Calculated properties

Crystal; Symmetry; Case; Method; Λ_median of heat-carrying phonons [nm]; v_median of heat-carrying phonons [km s⁻¹]; Median τ of heat-carrying phonons [ps]
BiCrWO6; P4_2nm, No. 102; absolute temperature 600 K; r2SCAN+U; 3.9; 2.3; 1.7
BaAl2Sb2O7; R32, No. 155; absolute temperature 600 K; DFT-r2SCAN; 6.7; 2.1; 3.2